DFT results

Compound, Space group, Case, Method, Remark, 0 K emission peak width (FWHM) for capture of a CBM electron by the +3 charge state [eV]
monoclinic HfO2, P21/c, "Se on O's site, on the O site with 3 Hf neighbours at a mean 2.08 Å, net spin 1 μB at charge +3 and 0 μB at charge +2", DFT (r2SCAN), it has rearranged away from the named sites; one charge is never the lowest (negative U); such values missed their lab check, 0.47